Computed values

[LAK on r2SCAN geometries] amorphous Ga-Zn mixed oxide with a molar Ga-to-Zn ratio of 2:1, O atom (neighbours Ga at 1.92 Å (which has 4 O), Ga at 2.00 Å (4 O), Ga at 2.05 Å (5 O), Zn at 2.20 Å (4 O); 2.88 Å from the defect) at an O vacancy (charge +1; the missing O was bonded to 3 Ga; nearest metals Ga at 1.6 Å, Ga at 2.1 Å, Ga at 2.2 Å, Ga at 3.1 Å and Zn at 3.3 Å) (remark: a learned potential made the glass; this form is never the stable one in HSE06): net s spin on the atom (in its PAW sphere) = 0.004 electrons, net p spin on the atom (in its PAW sphere) = 0.050 electrons
[ωB97X-D3(BJ)] gas-phase ligand-exchange reaction SnCl2 + GeH4 → SnHCl + GeH3Cl: Sn-H distance (new bond in the first product) = 1.77 Å, Sn-H Mayer bond order (new bond in the first product) = 0.96, Hirshfeld charge on the Sn in the first product = 0.39 e, Ge-Cl distance (new bond in the second product) = 2.15 Å, Ge-Cl Mayer bond order (new bond in the second product) = 1.01, Hirshfeld charge on the Ge in the second product = 0.33 e